Simulation summary

When In2AlGaSe6 [P1] is calculated with GGA-PBEsol (remark: doubtful), the static permittivity is 12.2.
We ran AK13 on RbNaAsH [P3m1] and found that its computed band gap is 3.28 eV.
We ran MEAM (force field) on L12 MnNi₃ (-0.8% biaxial strain in the (001) plane) and found that its lowest optical phonon at the zone centre (negative if imaginary) is 211.6 cm⁻¹.
We ran PET-OMat-S+D3(BJ) (machine-learned potential) on ScIn₄N₅ [I-4m2] and found that its volume is 15.5 Å³/atom.